First-principles data

With DFT-HSE06, we obtain for SnO (space group Pmn21, No. 31) a calculated E_g (direct) of 2.770 eV. Experiment gives SnO (P4/nmm) a smallest direct gap of 2.27 eV. With PBE+D4, we obtain for the (11-20) surface plane of Hg2MgS2Se (space group P3m1, No. 156) (6.4 Å thick layer) a calculated E_g (direct) of 1.323 eV. Calculations on the (010) surface plane of TiO2 (space group Pnma, No. 62) (7.5 Å thick layer) with DFT-HSE06 yield a calculated E_g (direct) of 4.971 eV. As measured, bulk TiO2 (anatase, I41/amd) has a smallest direct gap of 3.5 eV. With HSE06@PBE, we obtain for the (001) surface of SrTe2 (space group Pa-3) (7.9 Å film) a calculated E_g (direct) of 2.395 eV.